La12YCo7 (R-3) by r2SCAN → La–Co nearest-neighbor distance 2.52 Å, Y–Co nearest-neighbor distance 2.99 Å
C₁₄H₁₂N₄O₃S (P2₁) by r2SCAN+rVV10 → H–N nearest-neighbor distance 1.02 Å, C–H nearest-neighbor distance 1.08 Å, O–N nearest-neighbor distance 1.22 Å, C–N nearest-neighbor distance 1.31 Å, shortest C–C distance 1.38 Å, O–S nearest-neighbor distance 1.49 Å